Calculated properties

We ran DFT-r2SCAN on monoclinic FeNi7Pd2 (P2/m) and found that its field gradient Vzz (Fe) is 2.10 ×10²¹ V/m², its field gradient's asymmetry (Fe) is 0.03, its field gradient Vzz (Pd) is 1.76 ×10²¹ V/m², its field gradient's asymmetry (Pd) is 0.37, its quadrupole coupling size (Pd) is 28.1 MHz and its highest NQR line (Pd) is 8.22 MHz.

We ran DFT-r2SCAN on orthorhombic PtRuO4 (Cmmm) and found that its field gradient Vzz (Ru) is 14.5 ×10²¹ V/m², its field gradient's asymmetry (Ru) is 0.15, its quadrupole coupling size (Ru) is 161 MHz and its highest NQR line (Ru) is 48.1 MHz.